DFT results

I2O5 (P21/c, monoclinic) by HSE06@PBE => calculated direct band gap 4.102 eV